Simulation summary

Task: estimate the r²SCAN result for the (112) surface of V5Si3 (I4/mcm).
Answer: surface energy γ 2.47 J/m2

Task: estimate the HSE result for orthorhombic Hf1 Si1 Te4 (Cmc2$_1$).
Answer: theoretical direct band gap 0.80 eV

Q: What does r²SCAN give for rhombohedral Ba3 O6 Se1(01$\bar{1}$2) surface (R$\bar{3}$)?
A: The surface energy γ is 0.69 J/m2.

Task: estimate the r2SCAN+rVV10 result for CuPt-ordered GaAlAs$_2$ (R3m).
Answer: theoretical direct band gap 1.37 eV

Task: estimate the r²SCAN result for orthorhombic Al3 Pt1 Ti2(131) surface (Cmmm).
Answer: WF 4.29 eV

Q: What does r²SCAN give for monoclinic Al1 Cu2 Ga1 S2 Se2 (C2)?
A: The electronic part of the relative permittivity at the r²SCAN level is 7.31.

Q: What does r²SCAN give for half-Heusler LiGaSn(310) surface (F$\bar{4}$3m)?
A: The surface energy γ is 0.87 J/m2.

Task: estimate the r²SCAN result for tetragonal Nd1 Pt2 Zn9(101) surface (I4$_1$/amd).
Answer: surface energy γ 1.29 J/m2

Q: What does r²SCAN give for Ba24Nb15VO64 (R3m)?
A: The D$_{calc}$ is 5.31 g cm⁻³, the energy above the lowest-energy combination of other phases is 24 meV/atom and the E$_{coh}$ is 6.35 eV per atom.

Task: estimate the r2SCAN+rVV10 result for monoclinic Cd1 Sb4 Se7 (C2/m).
Answer: magnetic moment 0.00 μB per atom

Task: estimate the HSE result for rhombohedral Cs2 O12 Te3 Ti1 (R$\bar{3}$m).
Answer: theoretical direct band gap 3.65 eV

Task: estimate the the study of a defect (r2SCAN, along one configuration coordinate) result for a chromium substitutional on indium in monoclinic Cu2 In2 S5 Zn1 (Cm).
Answer: full width at half-maximum (FWHM) of the defect-related PL band at room temperature 0.21 eV and defect electron-phonon coupling strength (Huang-Rhys S) 6.1

Q: What does r2SCAN+rVV10 give for cubic Ca1 O4 Y2 (Fd$\bar{3}$m)?
A: The m*$_{DOS}$,e is 1.23 mₑ, the density of states effective mass of holes m$_{dh}$ is 8.35 mₑ, the smallest splitting between the lowest and next conduction bands near the conduction band minimum is 0.00 eV, the minimum directional electron effective mass is 0.71 mₑ, the effective electron mass m$_n$* in the direction of largest mass is 0.71 mₑ and the energy separation between the CBM and the opposite-spin conduction band edge is 0.00 eV.

Q: What does r²SCAN give for orthorhombic Co2 Li1 Ni5 (Fmm2)?
A: The magnetic moment is 0.88 μB per atom.

Q: What does r²SCAN give for the (01-12) surface of BiZnO3 (R3)?
A: The surface energy γ is 0.52 J/m2.

Q: What does r2SCAN+rVV10 give for monoclinic sodium tripolyphosphate (Na$_5$P$_3$O$_{10}$) (C2/c)?
A: The shear elastic modulus is 27 GPa and the elastic modulus is 67 GPa.